First-principles data

MACE-MPA-0 (machine-learned potential) gives MoNbSi2C4 [P3m1] a shear modulus (Hill average) of 67.83 GPa, a Young's modulus (Hill average) of 179.5 GPa, an elastic constant C11 of 291.1 GPa, an elastic constant C12 of 103.0 GPa, an elastic constant C13 of 132.9 GPa and an elastic constant C33 of 210.4 GPa.

LDA (VWN) predicts that Bi2Tl2Se5 [P-3m1] has a calculated band gap of 0.00 eV.

hybrid DFT (HSE06) gives NpSi [P2_1/m] ((100)-plane biaxial strain: +3%) a calculated band gap of 0.00 eV.

DFT-PBEsol predicts that Ba2OHI [P-1] (P-1-type order, 43% pairs of dissimilar atoms) (remark: doubtful: it relaxed to a cell whose proportions differ from the given one's by over 8%) has an energy relative to the C2/m order of 0.462 meV/atom.

hybrid DFT (HSE06) gives K3SiTe3 [C2/m] a calculated smallest direct gap of 2.933 eV.

DD-PBE0 gives Ga2Se2Te [I4_1md] ((100)-plane biaxial strain: +1%) a calculated band gap of 2.53 eV.

DFT (LDA) gives stibnite (Sb2S3) (sheared by +1.5% between the [001] and [010] axes) an electron effective mass of 0.40 m_e.

HSE06+D3 gives C16H12N8Te2 [P-1] a density of 2.171 g/cm³, a mean distance to the nearest neighbour of 1.204 Å, a lattice constant a of 5.819 Å, a lattice constant b of 7.934 Å, a lattice constant c of 9.961 Å and a mean distance from the Te site to its 2 nearest neighbours of 2.075 Å.